Q: What does r²SCAN give for Ta4MoFe (space group P-3m1)?
A: The magnetization M is 0.00 μB per atom.